transition-state theory on HSE06-D3(BJ)//r2SCAN+rVV10 gives pentanenitrile adsorbed on amorphous SiO$_2$ with a methylated surface, used as a model of SiOCH, having 2.8 Si-CH$_3$ and 1.4 OH per square nanometer (1.45 nm² cell, gas at 10 Pa) (remark: not checked against measurements; one patch of a glass that a learned potential made; the slab may have a lower form) a lg θ$_{eq}$ for molecular adsorption at 250 °C, with no reactions considered of -4.6.